A nanosheet of β-gallium(II) sulfide (2 monolayers) was studied in revPBE+D3(BJ), where its m_e* equals 0.54 m₀.

Within PBE+D3(BJ), a nanosheet of Sb4AsTe4Br [Cm] (1L) (remark: doubtful) is found to have a conduction band minimum below the vacuum level of 4.5 eV.

Within DFT-PBEsol, a B2 FeCo(110) slab [Pm-3m] (7.9 Å thin film) is found to have a nearest-neighbor distance averaged over all atoms of 2.390 Å, a distance between the top and bottom atomic planes of the slab of 6.018 Å and a shortest interatomic distance d_min of 2.344 Å.

A Si(Al) center in MoRu2Al [Fm-3m] (substituted fraction x = 1/8) was studied in AM05, where its density of electronic states g(E) within roughly 0.4 eV on either side of the Fermi level equals 0.768 states/eV per atom.